Simulation summary

## amorphous form of AlOF, ligand transfer F* + Hhfac → hfac* + HF, which hands hfac to a top Al atom (originally bonded to 4 F and 2 O), 1.39 nm² slab cell
r2SCAN+rVV10 results
remark: not checked against measurements; one site of one small amorphous model; the starting site has a lower form
adsorption energy before reaction (negative if bound): -1.55 eV
reaction energy (from the separated reactants to the separated products): -0.13 eV